Compound, Symmetry, System, Method, Remark, Result
AgMg2InSe4, I-42m, "interstitial H, in the growth that favours it most", r2SCAN+rVV10 with HSE06 band edges, -, formation energy in the +1 charge state with the Fermi level at the valence band maximum 0.34 eV; formation energy in the 0 charge state with the Fermi level at the valence band maximum 2.31 eV; formation energy in the -1 charge state with the Fermi level at the valence band maximum 3.54 eV
TlLiS, "P4/nmm, #129", F-on-S substitution, r2SCAN+rVV10 with HSE06 band edges, -, (+1/0) donor level above the valence band 1.51 eV; (+1/0) donor level below the conduction band 0.00 eV
AlTi₂N MAX phase, -, isolated Si solute atom, r2SCAN, it replaces Al, ΔH_sol at saturation 0.40 eV; ΔV on adding the solute -3.9 Å³ per solute atom
La₂S₃O₁₂(001) surface, "C2/c, #15", half a layer of O termination above O, r2SCAN, -, change in distance of the outermost O atoms from the slab midplane on relaxation 0.05 Å
BiCaCsO₃, "P2₁/m, #11", -, r2SCAN+rVV10, -, minimum Bi–O interatomic distance 2.04 Å; minimum Ca–O interatomic distance 2.23 Å; minimum Cs–O interatomic distance 2.84 Å
SnSe₂(101̄7) surface, "R3̄m, #166", Se termination above Sn, r2SCAN+rVV10, -, computed Eg(surface) 0.55 eV
MnSnF4, P-1, "(001) surface, ending in Sn over 2 F", r2SCAN+U, -, γ_surf 0.16 J/m2
La₄C₂Br₅(011) surface, "Immm, #71", half a layer of Br termination above Br and La, r2SCAN+rVV10, -, γ_surf 0.36 J/m2
CdCu₂GeTe₂Se₂, "Fmm2, #42", "In-on-Cd substitution, under the most favorable growth conditions for the defect", r2SCAN+rVV10 with HSE06 band edges, -, formation energy in the +1 charge state with the Fermi level at the valence band maximum 0.03 eV; formation energy in the 0 charge state with the Fermi level at the valence band maximum 0.62 eV
Sn₆Ru₄Y, "I4̄2m, #121", "neutral missing Ru atom, Ru-rich conditions", r2SCAN, -, E_f (unrelaxed) 0.97 eV; variation of the total magnetic moment 0.0 μB
TaMnLaSrO₆(010) surface, "Pc, #7", "O termination above O and SrO, from the bulk band edges", HSE06, -, conduction band minimum below the vacuum level 1.53 eV
Rb₅GeP₃(100) surface, "Pnma, #62", "Rb termination above Rb, from the bulk band edges", r2SCAN+rVV10, "The ionisation energy lies outside the usual range, so it may be wrong", conduction band minimum below the vacuum level 0.63 eV